Calculated properties

We ran PBE on a neutral Ca-on-Cu antisite defect (Ca$_{\mathrm{Cu}}$) in infinite-layer CaCuO$_{2}$ (32-atom supercell) and found that its electronic density of states near the Fermi level (within about 0.4 eV) is 0.161 states/eV per atom.
When Al3 Ga1 In2 N6 in P1, No. 1 is calculated with PBE (remark: doubtful: it includes the strain energy of another functional's geometry), the ΔE$_{mix}$ vs. Cmc21 InAl$_{2}$N$_{3}$ and Cmc21 InGa$_{2}$N$_{3}$ is 1.755 meV per atom.